{"formula": "InGa₂PSb₂", "sg": "Cm", "xc": "HSE06", "electronic DOS in a window of about ±0.4 eV centered on the Fermi energy [states/eV per atom]": 0.052}